formula	system	functional	remark	result
reduced-density amorphous InGaZnO₄ (ρ = 5.24 g cm⁻³)	H atom (neighbours Zn at 1.76 Å (which has 4 O); nearest O at 2.39 and 2.56 Å) with the most spin in its sphere at interstitial H (charge 0; as H on metal; nearest metals Zn at 1.8 Å, Ga at 3.1 Å, Zn at 3.2 Å, In at 3.2 Å and In at 3.3 Å)	LAK on r2SCAN geometries	a learned potential made the glass; this form is never the stable one in HSE06	A_iso(¹H) 1043 MHz; ¹H hyperfine coupling tensor principal component (smallest in magnitude) 1040 MHz; A_mid(¹H) (hyperfine principal value of intermediate magnitude) 1044 MHz; principal hyperfine parameter A_ii of ¹H (largest in magnitude) 1046 MHz
amorphous Ga-Zn-O with Ga:Zn = 1:1	H atom (neighbours Ga at 1.60 Å (which has 3 O), Zn at 2.03 Å (4 O); nearest O at 2.52 and 2.71 Å) at an O vacancy holding one H (charge 0; as H on metal; the missing O was bonded to 2 Ga and 1 Zn; nearest metals Zn at 1.9 Å, Ga at 1.9 Å, Ga at 2.3 Å, Zn at 3.3 Å and Ga at 3.3 Å)	DFT (r2SCAN)	not checked against measurements; a learned potential made the glass; this form is never the stable one in HSE06	A_iso(¹H) 12.1 MHz; ¹H hyperfine coupling tensor principal component (smallest in magnitude) 10.9 MHz; A_mid(¹H) (hyperfine principal value of intermediate magnitude) 11.6 MHz; principal hyperfine parameter A_ii of ¹H (largest in magnitude) 13.9 MHz
amorphous Ga-Zn-O with Ga:Zn = 5:1	H atom (neighbours Ga at 1.67 Å (which has 3 O), Ga at 1.88 Å (3 O); nearest O at 2.71 and 2.72 Å) at an O vacancy holding one H (charge 0; as H on metal; the missing O was bonded to 3 Ga; nearest metals Ga at 1.8 Å, Ga at 1.9 Å, Ga at 2.8 Å, Ga at 2.9 Å and Zn at 3.4 Å)	HSE06 on r2SCAN geometries	not checked against measurements; a learned potential made the glass; the structure isn't a minimum in HSE06; this form is never the stable one in HSE06	A_iso(¹H) 79 MHz; ¹H hyperfine coupling tensor principal component (smallest in magnitude) 71.0 MHz; A_mid(¹H) (hyperfine principal value of intermediate magnitude) 71.0 MHz; principal hyperfine parameter A_ii of ¹H (largest in magnitude) 95.0 MHz
amorphous In-Ga-O with In:Ga = 1:5	H atom (neighbours Ga at 1.63 Å (which has 3 O), In at 2.19 Å (4 O); nearest O at 2.57 and 2.79 Å) at an O vacancy holding one H (charge 0; as H on metal; the missing O was bonded to 1 In and 2 Ga; nearest metals In at 1.9 Å, Ga at 2.0 Å, Ga at 2.3 Å, Ga at 3.2 Å and Ga at 3.6 Å)	DFT (r2SCAN)	not checked against measurements; a learned potential made the glass; this form is never the stable one in HSE06	A_iso(¹H) 180 MHz; ¹H hyperfine coupling tensor principal component (smallest in magnitude) 172 MHz; A_mid(¹H) (hyperfine principal value of intermediate magnitude) 173 MHz; principal hyperfine parameter A_ii of ¹H (largest in magnitude) 195 MHz
amorphous Ga-Zn-O with Ga:Zn = 2:1	H atom (neighbours Zn at 1.77 Å (which has 4 O), Ga at 1.95 Å (4 O); nearest O at 2.10 and 2.25 Å) with the most spin in its sphere at an O vacancy holding two H (charge +1; as two H on metals; the missing O was bonded to 2 Ga and 2 Zn; nearest metals Ga at 2.2 Å, Zn at 2.4 Å, Ga at 2.4 Å, Zn at 2.6 Å and Ga at 3.6 Å)	DFT (r2SCAN)	a learned potential made the glass; this form is never the stable one in HSE06	A_iso(¹H) 862 MHz; ¹H hyperfine coupling tensor principal component (smallest in magnitude) 858 MHz; A_mid(¹H) (hyperfine principal value of intermediate magnitude) 861 MHz; principal hyperfine parameter A_ii of ¹H (largest in magnitude) 865 MHz
amorphous In-Zn oxide (In:Zn = 1:3)	H atom (neighbours Zn at 1.72 Å (which has 4 O), Zn at 2.02 Å (4 O), Zn at 2.02 Å (4 O); nearest O at 2.13 and 2.39 Å) with the most spin in its sphere at interstitial H (charge 0; as H on metal; nearest metals Zn at 1.7 Å, Zn at 2.0 Å, Zn at 2.0 Å, Zn at 2.7 Å and Zn at 3.1 Å)	LAK on r2SCAN geometries	a learned potential made the glass; the structure isn't a minimum in HSE06; this form is never the stable one in HSE06	A_iso(¹H) 706 MHz; ¹H hyperfine coupling tensor principal component (smallest in magnitude) 703 MHz; A_mid(¹H) (hyperfine principal value of intermediate magnitude) 707 MHz; principal hyperfine parameter A_ii of ¹H (largest in magnitude) 708 MHz
a-InGaZnO (In:Ga:Zn = 1:2:1)	H atom (neighbours In at 1.79 Å (which has 5 O), Ga at 2.02 Å (5 O), Zn at 2.04 Å (4 O); nearest O at 2.37 and 2.41 Å) at an O vacancy holding one H (charge 0; as H on metal; the missing O was bonded to 1 In and 2 Ga; nearest metals In at 1.5 Å, Ga at 1.8 Å, Zn at 2.3 Å, Ga at 2.8 Å and Zn at 3.7 Å)	HSE06 on r2SCAN geometries	not checked against measurements; a learned potential made the glass; this form is never the stable one in HSE06	A_iso(¹H) 18 MHz; ¹H hyperfine coupling tensor principal component (smallest in magnitude) 17.0 MHz; A_mid(¹H) (hyperfine principal value of intermediate magnitude) 17.3 MHz; principal hyperfine parameter A_ii of ¹H (largest in magnitude) 19.6 MHz
amorphous In-Ga-Zn oxide (In:Ga:Zn = 1:1:4)	H atom (neighbours Zn at 1.83 Å (which has 4 O), Zn at 2.09 Å (4 O); nearest O at 2.21 and 2.30 Å) with the most spin in its sphere at interstitial H (charge 0; as H on metal; nearest metals Zn at 1.8 Å, Zn at 2.1 Å, Ga at 2.4 Å, Zn at 2.4 Å and Zn at 2.9 Å)	HSE06 on r2SCAN geometries	a learned potential made the glass; this form is never the stable one in HSE06	A_iso(¹H) 1050 MHz; ¹H hyperfine coupling tensor principal component (smallest in magnitude) 1045 MHz; A_mid(¹H) (hyperfine principal value of intermediate magnitude) 1052 MHz; principal hyperfine parameter A_ii of ¹H (largest in magnitude) 1053 MHz
amorphous Ga₂O₃	H atom (neighbours Ga at 1.71 Å (which has 3 O), Ga at 1.74 Å (4 O); nearest O at 2.50 and 2.58 Å) at an O vacancy holding one H (charge 0; as H on metal; the missing O was bonded to 3 Ga; nearest metals Ga at 1.8 Å, Ga at 1.8 Å, Ga at 1.9 Å, Ga at 3.1 Å and Ga at 3.7 Å)	HSE06 on r2SCAN geometries	not checked against measurements; a learned potential made the glass; this form is never the stable one in HSE06	A_iso(¹H) -0.7 MHz; ¹H hyperfine coupling tensor principal component (smallest in magnitude) 1.7 MHz; A_mid(¹H) (hyperfine principal value of intermediate magnitude) -1.8 MHz; principal hyperfine parameter A_ii of ¹H (largest in magnitude) -2.1 MHz
amorphous Ga-Zn-O with Ga:Zn = 1:5	H atom (neighbours Ga at 1.57 Å (which has 3 O); nearest O at 2.62 and 2.78 Å) at an O vacancy holding one H (charge 0; as H on metal; the missing O was bonded to 1 Ga and 2 Zn; nearest metals Ga at 1.6 Å, Zn at 2.1 Å, Zn at 2.9 Å, Zn at 3.1 Å and Zn at 3.5 Å)	DFT (r2SCAN)	not checked against measurements; a learned potential made the glass; this form is never the stable one in HSE06	A_iso(¹H) 21.2 MHz; ¹H hyperfine coupling tensor principal component (smallest in magnitude) 18.7 MHz; A_mid(¹H) (hyperfine principal value of intermediate magnitude) 19.6 MHz; principal hyperfine parameter A_ii of ¹H (largest in magnitude) 25.4 MHz
a-InGaZnO (In:Ga:Zn = 4:2:3)	H atom (neighbours In at 2.01 Å (which has 5 O), In at 2.18 Å (5 O); nearest O at 1.86 and 2.15 Å) with the most spin in its sphere at interstitial H (charge 0; as H on metal; nearest metals In at 2.0 Å, In at 2.2 Å, Ga at 2.3 Å, In at 2.5 Å and In at 3.3 Å)	HSE06 on r2SCAN geometries	a learned potential made the glass; this form is never the stable one in HSE06	A_iso(¹H) 954 MHz; ¹H hyperfine coupling tensor principal component (smallest in magnitude) 950 MHz; A_mid(¹H) (hyperfine principal value of intermediate magnitude) 952 MHz; principal hyperfine parameter A_ii of ¹H (largest in magnitude) 960 MHz
a-InGaZnO (In:Ga:Zn = 1:3:2)	H atom (neighbours Ga at 1.62 Å (which has 3 O), Ga at 1.84 Å (3 O); nearest O at 2.83 and 2.90 Å) at an O vacancy holding one H (charge 0; as H on metal; the missing O was bonded to 2 Ga and 1 Zn; nearest metals Ga at 1.8 Å, Ga at 1.9 Å, Zn at 2.6 Å, Ga at 3.5 Å and Zn at 3.6 Å)	LAK on r2SCAN geometries	not checked against measurements; a learned potential made the glass; this form is never the stable one in HSE06	A_iso(¹H) -0.6 MHz; ¹H hyperfine coupling tensor principal component (smallest in magnitude) -12.3 MHz; A_mid(¹H) (hyperfine principal value of intermediate magnitude) -12.5 MHz; principal hyperfine parameter A_ii of ¹H (largest in magnitude) 23.0 MHz
a-InGaZnO (In:Ga:Zn = 3:2:1)	H atom (neighbours Ga at 1.57 Å (which has 3 O), Zn at 1.93 Å (4 O); nearest O at 2.43 and 2.63 Å) at an O vacancy holding one H (charge 0; as H on metal; the missing O was bonded to 1 Ga and 3 Zn; nearest metals Zn at 1.7 Å, Ga at 1.8 Å, Zn at 2.0 Å, In at 3.2 Å and Ga at 3.5 Å)	DFT (r2SCAN)	not checked against measurements; a learned potential made the glass; this form is never the stable one in HSE06	A_iso(¹H) 4.7 MHz; ¹H hyperfine coupling tensor principal component (smallest in magnitude) 3.6 MHz; A_mid(¹H) (hyperfine principal value of intermediate magnitude) 3.9 MHz; principal hyperfine parameter A_ii of ¹H (largest in magnitude) 6.7 MHz
amorphous In-Zn oxide (In:Zn = 1:1)	H atom (neighbours Zn at 1.66 Å (which has 4 O), In at 2.22 Å (5 O); nearest O at 2.16 and 2.45 Å) with the most spin in its sphere at interstitial H (charge 0; as H on metal; nearest metals Zn at 1.7 Å, In at 2.2 Å, Zn at 2.3 Å, In at 2.6 Å and Zn at 2.9 Å)	HSE06 on r2SCAN geometries	a learned potential made the glass; the structure isn't a minimum in HSE06; this form is never the stable one in HSE06	A_iso(¹H) 774 MHz; ¹H hyperfine coupling tensor principal component (smallest in magnitude) 771 MHz; A_mid(¹H) (hyperfine principal value of intermediate magnitude) 774 MHz; principal hyperfine parameter A_ii of ¹H (largest in magnitude) 776 MHz
amorphous In-Ga-O with In:Ga = 1:2	H atom (neighbours Ga at 1.94 Å (which has 4 O), Ga at 2.15 Å (4 O); nearest O at 2.29 and 2.37 Å; H at 0.910 Å) at an O vacancy holding two H (charge +1; as H2; the missing O was bonded to 4 Ga; nearest metals Ga at 1.9 Å, Ga at 2.2 Å, Ga at 2.3 Å, Ga at 2.3 Å and Ga at 3.3 Å)	DFT (r2SCAN)	not checked against measurements; a learned potential made the glass; this form is never the stable one in HSE06	A_iso(¹H) 316 MHz; ¹H hyperfine coupling tensor principal component (smallest in magnitude) 309 MHz; A_mid(¹H) (hyperfine principal value of intermediate magnitude) 311 MHz; principal hyperfine parameter A_ii of ¹H (largest in magnitude) 329 MHz
a-InGaZnO (In:Ga:Zn = 4:1:1)	H atom (neighbours Zn at 1.70 Å (which has 4 O); nearest O at 2.25 and 2.33 Å) with the most spin in its sphere at interstitial H (charge 0; as H on metal; nearest metals Zn at 1.7 Å, In at 2.5 Å, In at 2.7 Å, Zn at 2.9 Å and In at 3.1 Å)	LAK on r2SCAN geometries	a learned potential made the glass; the structure isn't a minimum in HSE06; this form is never the stable one in HSE06	A_iso(¹H) 904 MHz; ¹H hyperfine coupling tensor principal component (smallest in magnitude) 903 MHz; A_mid(¹H) (hyperfine principal value of intermediate magnitude) 903 MHz; principal hyperfine parameter A_ii of ¹H (largest in magnitude) 905 MHz
a-InGaZnO (In:Ga:Zn = 3:1:2)	H atom (neighbours Zn at 1.90 Å (which has 4 O), In at 2.08 Å (5 O), In at 2.44 Å (5 O); nearest O at 2.27 and 2.30 Å) with the most spin in its sphere at interstitial H (charge 0; as H on metal; nearest metals Zn at 1.9 Å, In at 2.1 Å, In at 2.4 Å, Zn at 2.8 Å and In at 3.3 Å)	DFT (r2SCAN)	a learned potential made the glass; the structure isn't a minimum in HSE06; this form is never the stable one in HSE06	A_iso(¹H) 767 MHz; ¹H hyperfine coupling tensor principal component (smallest in magnitude) 763 MHz; A_mid(¹H) (hyperfine principal value of intermediate magnitude) 767 MHz; principal hyperfine parameter A_ii of ¹H (largest in magnitude) 770 MHz
a-InGaZnO (In:Ga:Zn = 3:1:1)	H atom (neighbours In at 1.91 Å (which has 5 O), Ga at 1.95 Å (4 O); nearest O at 1.99 and 2.27 Å) at interstitial H (charge 0; as H on metal; nearest metals In at 1.9 Å, Ga at 2.0 Å, Zn at 2.4 Å, In at 3.5 Å and Zn at 3.6 Å)	LAK on r2SCAN geometries	a learned potential made the glass; the structure isn't a minimum in HSE06; this form is never the stable one in HSE06	A_iso(¹H) 645 MHz; ¹H hyperfine coupling tensor principal component (smallest in magnitude) 641 MHz; A_mid(¹H) (hyperfine principal value of intermediate magnitude) 645 MHz; principal hyperfine parameter A_ii of ¹H (largest in magnitude) 650 MHz
amorphous In-Ga-O with In:Ga = 1:1	H atom (nearest O at 0.968 and 2.16 Å; its O has Ga at 2.15 Å (which has 5 O), Ga at 2.17 Å (5 O), In at 2.31 Å (5 O)) at interstitial H (charge 0; as a hydroxyl; nearest metals Ga at 2.4 Å, Ga at 2.6 Å, In at 2.7 Å, In at 2.8 Å and Ga at 2.8 Å)	HSE06 on r2SCAN geometries	not checked against measurements; a learned potential made the glass; this form is never the stable one in HSE06	A_iso(¹H) -6.3 MHz; ¹H hyperfine coupling tensor principal component (smallest in magnitude) 0.7 MHz; A_mid(¹H) (hyperfine principal value of intermediate magnitude) -4.1 MHz; principal hyperfine parameter A_ii of ¹H (largest in magnitude) -15.5 MHz
a-InGaZnO (In:Ga:Zn = 1:1:2)	H that isn't a hydroxyl's at an O vacancy holding one H (charge 0; with one electron trapped on metals)	DFT (r2SCAN)	not checked against measurements; a learned potential made the glass; such forms are almost never the stable ones; most sites may ionize in a larger cell	⟨a_iso(¹H)⟩ over 12 sites 29 MHz; ¹H hyperfine Fermi contact term (minimum over 12 sites) 4 MHz; highest ¹H isotropic hyperfine coupling A_iso among 12 sites 114 MHz; 1σ spread in A_iso(¹H) across 12 sites 32 MHz
a-InGaZnO (In:Ga:Zn = 1:3:6)	H atom (neighbours Zn at 1.70 Å (which has 3 O), Zn at 1.71 Å (3 O); nearest O at 2.73 and 2.79 Å) at an O vacancy holding one H (charge 0; as H on metal; the missing O was bonded to 4 Zn; nearest metals Zn at 2.0 Å, Zn at 2.0 Å, Zn at 2.0 Å, Zn at 2.2 Å and Zn at 3.2 Å)	DFT (r2SCAN)	not checked against measurements; a learned potential made the glass; it may ionize in a larger cell; this form is never the stable one in HSE06	A_iso(¹H) 110 MHz; ¹H hyperfine coupling tensor principal component (smallest in magnitude) 106 MHz; A_mid(¹H) (hyperfine principal value of intermediate magnitude) 108 MHz; principal hyperfine parameter A_ii of ¹H (largest in magnitude) 115 MHz
a-InGaZnO (In:Ga:Zn = 1:4:1)	H atom (neighbours Ga at 1.57 Å (which has 4 O); nearest O at 2.47 and 2.63 Å) at an O vacancy holding one H (charge 0; as H on metal; the missing O was bonded to 2 Ga; nearest metals Ga at 1.8 Å, Ga at 2.5 Å, Zn at 2.7 Å, Ga at 2.8 Å and Zn at 3.0 Å)	LAK on r2SCAN geometries	not checked against measurements; a learned potential made the glass; this form is never the stable one in HSE06	A_iso(¹H) 7.2 MHz; ¹H hyperfine coupling tensor principal component (smallest in magnitude) 5.5 MHz; A_mid(¹H) (hyperfine principal value of intermediate magnitude) 5.7 MHz; principal hyperfine parameter A_ii of ¹H (largest in magnitude) 10.2 MHz
amorphous Ga-Zn-O with Ga:Zn = 1:2	H atom (neighbours Zn at 1.78 Å (which has 4 O), Zn at 1.81 Å (3 O), Zn at 1.98 Å (4 O); nearest O at 2.46 and 2.54 Å) at interstitial H (charge 0; as H on metal; nearest metals Zn at 1.8 Å, Zn at 1.8 Å, Zn at 2.0 Å, Zn at 2.6 Å and Ga at 2.8 Å)	HSE06 on r2SCAN geometries	a learned potential made the glass; the structure isn't a minimum in HSE06; this form is never the stable one in HSE06	A_iso(¹H) 709 MHz; ¹H hyperfine coupling tensor principal component (smallest in magnitude) 707 MHz; A_mid(¹H) (hyperfine principal value of intermediate magnitude) 708 MHz; principal hyperfine parameter A_ii of ¹H (largest in magnitude) 711 MHz
a-InGaZnO (In:Ga:Zn = 2:1:2)	H atom (neighbours Zn at 1.69 Å (which has 4 O), In at 2.04 Å (4 O); nearest O at 2.35 and 2.56 Å) at interstitial H (charge 0; as H on metal; nearest metals Zn at 1.7 Å, In at 2.0 Å, Zn at 3.1 Å, In at 3.2 Å and Ga at 3.3 Å)	LAK on r2SCAN geometries	a learned potential made the glass; the structure isn't a minimum in HSE06; this form is never the stable one in HSE06	A_iso(¹H) 520 MHz; ¹H hyperfine coupling tensor principal component (smallest in magnitude) 516 MHz; A_mid(¹H) (hyperfine principal value of intermediate magnitude) 518 MHz; principal hyperfine parameter A_ii of ¹H (largest in magnitude) 525 MHz